LiCa2Al [Fm-3m] | DFT-r2SCAN | density 1.72 g/cm³ | energy above the lowest-energy combination of other phases -2 meV atom⁻¹ | energy of cohesion 2.51 eV atom⁻¹ | Fermi-level density of states 0.63 per eV per atom
L12 YIn3 | DFT-r2SCAN | density 7.33 g/cm³ | energy above the lowest-energy combination of other phases -96 meV atom⁻¹ | energy of cohesion 3.36 eV atom⁻¹ | Fermi-level density of states 0.49 per eV per atom
CaInO2 [R-3m] | DFT-r2SCAN | density 5.44 g/cm³ | energy above the lowest-energy combination of other phases 351 meV atom⁻¹ | energy of cohesion 4.57 eV atom⁻¹ | Fermi-level density of states 0.26 per eV per atom
Mo3N2 [R-3m] | DFT-PBEsol | density 9.53 g/cm³ | energy above the lowest-energy combination of other phases 6 meV atom⁻¹ | Fermi-level density of states 0.53 per eV per atom